First-principles data

Crystal	Space group	System	experimental value	Method	Remark	Result
(110)-oriented cubic RhAsS surface	P2₁3, cubic	4.1 Å film	bulk RhAsS (phase not stated): band gap 1.2 eV	DFT (PBEsol)	-	calculated energy band gap 0.16 eV
(110)-oriented cubic LaYRhCu surface	F-43m, cubic	7.4 Å film	-	r²SCAN+SOC	doubtful	density of electronic states g(E) within roughly 0.2 eV on either side of the Fermi level 0.784 states/eV per atom